KLaGeS4 [P21] | r²SCAN+rVV10 and r²SCAN (remark: signs depend on the cell's orientation) | piezoelectric stress coefficient e14: -0.01 C m⁻² | piezoelectric stress coefficient e16: -0.04 C m⁻² | piezoelectric stress coefficient e21: 0.21 C m⁻² | piezoelectric stress coefficient e22: 0.77 C m⁻² | piezoelectric stress coefficient e23: -0.07 C m⁻² | piezoelectric stress coefficient e25: -0.02 C m⁻²
Mn9 O16 Zn3 [P-4m2] | r²SCAN+U and HSE06 (remark: signs depend on the cell's orientation) | piezoelectric stress coefficient e15: 0.08 C m⁻² | piezoelectric stress coefficient e31: 0.05 C m⁻²
Ag2 Cd1 S3 Se1 Sn1 [Cm] | r²SCAN+rVV10 and r²SCAN (remark: signs depend on the cell's orientation) | piezoelectric stress coefficient e11: 0.04 C m⁻² | piezoelectric stress coefficient e12: 0.06 C m⁻² | piezoelectric stress coefficient e13: 0.03 C m⁻² | piezoelectric stress coefficient e15: 0.31 C m⁻² | piezoelectric stress coefficient e24: -0.32 C m⁻² | piezoelectric stress coefficient e26: -0.02 C m⁻²
Ca1 O6 Sc2 Ti1 [R3] | DFT (r2SCAN) (remark: signs depend on the cell's orientation) | piezoelectric stress coefficient e11: -0.57 C m⁻² | piezoelectric stress coefficient e14: 0.10 C m⁻² | piezoelectric stress coefficient e15: -0.39 C m⁻² | piezoelectric stress coefficient e22: -0.01 C m⁻² | piezoelectric stress coefficient e31: -0.40 C m⁻² | piezoelectric stress coefficient e33: -0.12 C m⁻²
Ga2 Mg1 O4 [P4122] | DFT (r2SCAN) (remark: signs depend on the cell's orientation) | piezoelectric stress coefficient e14: -0.02 C m⁻²
B3 Ca4 Ho1 O10 [Cm] | DFT (r2SCAN) (remark: signs depend on the cell's orientation) | piezoelectric stress coefficient e11: 0.23 C m⁻² | piezoelectric stress coefficient e12: 0.48 C m⁻² | piezoelectric stress coefficient e13: -0.20 C m⁻² | piezoelectric stress coefficient e15: 0.22 C m⁻² | piezoelectric stress coefficient e24: 0.25 C m⁻² | piezoelectric stress coefficient e26: 0.60 C m⁻²
Ag1 Ga1 Ge1 Se4 [I-4] | r²SCAN+rVV10 and r²SCAN (remark: signs depend on the cell's orientation) | piezoelectric stress coefficient e14: 0.13 C m⁻² | piezoelectric stress coefficient e15: -0.01 C m⁻² | piezoelectric stress coefficient e31: 0.04 C m⁻² | piezoelectric stress coefficient e36: 0.09 C m⁻²
WO3 [P212121] | DFT (r2SCAN) (remark: signs depend on the cell's orientation) | piezoelectric stress coefficient e14: 0.33 C m⁻² | piezoelectric stress coefficient e25: -0.20 C m⁻² | piezoelectric stress coefficient e36: 0.06 C m⁻²
Bi6 O16 P2 Ti1 [C2] | DFT (r2SCAN) (remark: signs depend on the cell's orientation) | piezoelectric stress coefficient e14: 0.20 C m⁻² | piezoelectric stress coefficient e16: -0.01 C m⁻² | piezoelectric stress coefficient e21: -1.14 C m⁻² | piezoelectric stress coefficient e22: -2.97 C m⁻² | piezoelectric stress coefficient e23: -1.33 C m⁻² | piezoelectric stress coefficient e25: -0.46 C m⁻²
Fe1 Li1 O6 Se2 [I-42d] | r²SCAN+U and HSE06 (remark: signs depend on the cell's orientation) | piezoelectric stress coefficient e14: -0.16 C m⁻² | piezoelectric stress coefficient e36: 0.04 C m⁻²
CuAu-ordered CuAlS2 | DFT (r2SCAN) (remark: signs depend on the cell's orientation) | piezoelectric stress coefficient e15: -0.08 C m⁻² | piezoelectric stress coefficient e31: -0.12 C m⁻²
Ag1 Al2 Cu1 O4 [P-6m2] | DFT (r2SCAN) (remark: signs depend on the cell's orientation) | piezoelectric stress coefficient e22: 0.02 C m⁻²
Ga1 Se2 [P1] | r²SCAN+rVV10 and r²SCAN (remark: signs depend on the cell's orientation) | piezoelectric stress coefficient e21: 0.33 C m⁻² | piezoelectric stress coefficient e22: 0.96 C m⁻² | piezoelectric stress coefficient e23: 0.24 C m⁻² | piezoelectric stress coefficient e24: -0.32 C m⁻² | piezoelectric stress coefficient e25: -0.22 C m⁻² | piezoelectric stress coefficient e26: 0.25 C m⁻²
Cr1 O4 Ta1 [I41md] | r²SCAN+U and HSE06 (remark: signs depend on the cell's orientation) | piezoelectric stress coefficient e15: -0.48 C m⁻² | piezoelectric stress coefficient e31: 0.17 C m⁻² | piezoelectric stress coefficient e33: -0.36 C m⁻²
Ag3 F4 [I-42d] | r²SCAN and HSE06 (remark: signs depend on the cell's orientation) | piezoelectric stress coefficient e14: 0.08 C m⁻² | piezoelectric stress coefficient e36: 0.14 C m⁻²
Ag1 B1 O2 [Cc] | DFT (r2SCAN) (remark: signs depend on the cell's orientation) | piezoelectric stress coefficient e11: 0.05 C m⁻² | piezoelectric stress coefficient e12: -0.15 C m⁻² | piezoelectric stress coefficient e13: 0.12 C m⁻² | piezoelectric stress coefficient e15: 0.00 C m⁻² | piezoelectric stress coefficient e24: -0.06 C m⁻² | piezoelectric stress coefficient e26: -0.06 C m⁻²